Calculated properties

* Mn4PtPd2Ni3 in P4mm: PBEsol+DMFT computed E_gap 0.00 eV
* BaSrNb4O12 in P2/m, biaxially strained by -2.4% in the (100) plane: DFT (r2SCAN) a 6.207 Å, b-axis length 3.781 Å, length of lattice vector c 10.25 Å, crystallographic density Dx 5.446 g/cm^3, average nearest-neighbor distance ⟨dNN⟩ 1.976 Å, minimum distance from Nb to its nearest neighbors 1.859 Å
* SnHg2Zn3S6 in C2: TM electronic DOS in a window of about ±0.4 eV centered on the Fermi energy 0.138 states/eV per atom
* NaCrTe2 in P-3m1: DFT-PBEsol softest optical mode frequency at q = 0 (negative if unstable) 109.3 cm⁻¹
* La2Au6Si in P-3m1: DFT (r2SCAN) crystallographic density Dx 12.86 g/cm^3, average nearest-neighbor distance ⟨dNN⟩ 2.710 Å, a 6.336 Å, length of lattice vector c 5.528 Å, Si-site bond length averaged over the 6 nearest neighbours 2.581 Å
* GaAlAs2 in C2/m: PBEsol+D3 cell volume per atom 23.4 A^3/atom
* TiGaCl6 in R-3: DFT-PBEsol softest optical mode frequency at q = 0 (negative if unstable) 83.73 cm⁻¹
* ScInSi2O7 in Imma, -3% biaxial strain in the (001) plane, other dimensions held: DFT (r2SCAN) elastic strain energy 37.91 meV per atom, average in-plane stress (tensile positive) -22.43 GPa
* rhombohedral Bi, -1.5% strain applied along the [11-20] axis: hybrid DFT (HSE06) computed E_gap 0.00 eV [measured: unstrained Bi (R-3m): smallest direct gap 0.01 eV (0 K, L-point gap of a semimetal, indirect band overlap)]
* LiNbRuGe in F-43m: PET-OMat-S+D3(BJ) (machine-learned potential) Voigt–Reuss–Hill shear modulus 89.22 GPa, modulus of elasticity (Hill average) 229.7 GPa, elastic modulus C11 253.7 GPa, elastic modulus C12 143.1 GPa, elastic modulus C44 123.0 GPa, Hill-averaged Poisson ratio 0.287
* TiMnSe4 in P2/m: hybrid DFT (HSE06) computed E_gap 0.00 eV
* ScIn2S4 in Imma: SOGGA (remark: doubtful: it includes the strain energy of another functional's geometry) heat of formation -0.96 eV atom⁻¹
* DyAgCu4 in F-43m, keeping the UAgCu4 lattice: DFT (r2SCAN) electronic DOS in a window of about ±0.2 eV centered on the Fermi energy 1.416 states/eV per atom, near-EF spin polarization -58.80 %, largest atomic spin magnetic moment 4.749 Bohr magnetons
* CdAg3 in Pm-3m: DFT (r2SCAN) computed E_gap 0.00 eV
* LaCN2F in Cmcm: vdW-DF3-opt1 computed E_gap 2.61 eV
* Ti3Ir in Immm: SevenNet-0 (machine-learned potential) θD^el 262.3 K [measured: Ti3Ir (A15, Pm-3n): Debye temperature 238 K]